A two-dimensional crystal of Sn$_{2}$SeS (on the lattice of Ge2SeS) was studied in HSEsol, where its theoretical smallest direct gap equals 1.845 eV. Within DFT-PBEsol, GaAl6SbAs6 (Cm) is found to have a theoretical smallest direct gap of 1.019 eV.